DFT results

| compound | space group | system | method | holes' deformation potential [eV] |
|---|---|---|---|---|
| triclinic Sb10 Si1 Zn11 | #1 | temperature: 600, bands: hse06, carriers: holes, doping: 19 | strained cells' levels (r2SCAN, without spin-orbit coupling) | 1.5 |